DFT results

Within r2SCAN+rVV10, Im-3m W(100) on P6322 CaTa4O11(10-12) (remark: this method failed a lab check: work of separation) is found to have a separation work of 2.58 J/m^2.

Within r2SCAN, rhombohedral ordered Hf0.75Ti1.25C (#160) is found to have a K_0 of 146 GPa.